Computed values

ScTe$_4$ (P4/mcc) by MACE-MPA-0 (machine-learned potential) → formation energy -0.66 eV per atom
RuFe$_2$ZnC (P4/mmm), [001] axis strained uniaxially by +3.6% by PBEsol+DMFT → largest lasting moment of a d shell in the paramagnet 1.406 μB, largest instantaneous moment of a d shell 2.095 μB, mass enhancement of the quasiparticles 3.855
Sr$_4$Ni$_3$PdIn$_4$ (Pm), biaxial ε$_∥$ = -1%, (010) plane by r2SCAN → calculated band gap 0.00 eV
SrCd$_4$Ge$_3$ (P4/mmm) by SevenNet-0 (machine-learned potential) → elastic constant C44 8.97 GPa, Poisson's ratio (Hill average) 0.415, longitudinal speed of sound in a polycrystal 3.020 km/s, transverse speed of sound in a polycrystal 1.148 km/s, elastic Debye temperature 133.3 K